Computed values

1. Si, Ti at an interstitial site, charge 0, spin 1, about C3v symmetry, nucleus: Si with 4 Si at 2.35 to 2.42 Å and 1 Ti at 2.75 Å, 2.75 Å from the atom with the most spin, mean of 3 alike: HSE06 hybrid DFT (remark: the ground state is unsure; the isotropic part lacks core polarization) ²⁹Si a_iso -0.73 MHz, ²⁹Si anisotropic hyperfine parameter b (with A∥ = a + 2b) -5.12 MHz
2. 4H-SiC, Au replacing Si, 4H polytype, charge -1, spin 1, on the hexagonal site of Si, about Cs symmetry, nucleus: Si with 4 C at 1.83 to 1.89 Å, 3.16 Å from the atom with the most spin, mean of 2 alike: DD-PBE0 on HSE06 geometries (remark: the ground state is unsure; the isotropic part lacks core polarization) ²⁹Si a_iso 8.09 MHz, ²⁹Si anisotropic hyperfine parameter b (with A∥ = a + 2b) 0.18 MHz
3. α-quartz SiO2 (space group P3_221), Zr replacing Si paired with Ge replacing Si, charge -1, spin 1/2, about C1 symmetry, nucleus: Si with 4 O at 1.59 to 1.64 Å, 3.08 Å from the atom with the most spin: HSE06 hybrid DFT (remark: a lower, rearranged state exists; the isotropic part lacks core polarization) ²⁹Si a_iso -18.7 MHz, ²⁹Si anisotropic hyperfine parameter b (with A∥ = a + 2b) -2.24 MHz
4. zinc-blende SiGe (space group F-43m), interstitial Mn, an ordered alloy, charge +2, spin 5/2, about Td symmetry, nucleus: Si with 4 Ge at 2.40 Å, 6.07 Å from the atom with the most spin, mean of 12 alike: PBEsol on HSE06 geometries (remark: the isotropic part lacks core polarization) ²⁹Si a_iso -0.42 MHz, ²⁹Si anisotropic hyperfine parameter b (with A∥ = a + 2b) -0.27 MHz
5. HfSiO4 (space group I4_1/amd), Bi replacing Hf, charge 0, spin 1/2, about D2d symmetry, nucleus: Si with 4 O at 1.62 to 1.63 Å, 3.67 Å from the atom with the most spin, mean of 4 alike: DD-PBE0 on HSE06 geometries (remark: the isotropic part lacks core polarization) ²⁹Si a_iso -6.33 MHz, ²⁹Si anisotropic hyperfine parameter b (with A∥ = a + 2b) -1.43 MHz
6. beta-Si3N4 (space group P6_3/m), Pb replacing Si, charge -1, spin 1/2, about Cs symmetry, nucleus: Si with 4 N at 1.65 to 1.76 Å, 3.04 Å from the atom with the most spin, mean of 2 alike: PBEsol on HSE06 geometries (remark: this charge is never the stable one; the isotropic part lacks core polarization) ²⁹Si a_iso 6.35 MHz, ²⁹Si anisotropic hyperfine parameter b (with A∥ = a + 2b) -0.78 MHz